DFT results

r2SCAN+rVV10 gives a neutral In atom on Si's site in Cl-covered Si(001)-2×1 (2.36 nm² cell) an average In–host bond length in the topmost atomic layer of 2.65 Å, a mean In–host bond distance with In in the 2nd atomic layer of 2.58 Å, a mean length of the In atom's bonds to the host (in the third atomic layer (between the dimer rows)) of 2.55 Å, a mean length of the In atom's bonds to the host (in the third atomic layer (under a dimer row)) of 2.55 Å, a mean length of the In atom's bonds to the host (in the fourth atomic layer (between the dimer rows)) of 2.56 Å and a mean length of the In atom's bonds to the host (in the fourth atomic layer (under a dimer row)) of 2.52 Å.